[Ta(C₄H₅NO₄)(OH)₃] in aqueous solution (distorted octahedral, singlet, ligand bound by 1 amine N and 2 carboxyl O; ligand, in any protonation state: L-aspartate) was studied in ωB97M-V/SMD//B3LYP-D4 with no outer waters, where its smallest Wiberg index between tantalum and a coordinated carboxyl oxygen equals 0.51, its WBI_max for Ta–O(carboxyl) equals 0.57, its Wiberg index of the tantalum–amine nitrogen bond equals 0.38, its minimum tantalum–hydroxide Wiberg bond index equals 0.96 and its largest Ta–O(hydroxo) Wiberg bond index equals 1.01.
Within ωB97M-V/SMD//B3LYP-D4 with no outer waters, aqueous [Ta(C2H3O2)2(OH)3] (distorted pentagonal bipyramidal, singlet, ligand bound by 4 carboxyl O; ligand, in any protonation state: acetate) is found to have a smallest Wiberg index between tantalum and a coordinated carboxyl oxygen of 0.36, a WBI_max for Ta–O(carboxyl) of 0.43, a minimum tantalum–hydroxide Wiberg bond index of 0.92 and a largest Ta–O(hydroxo) Wiberg bond index of 0.94.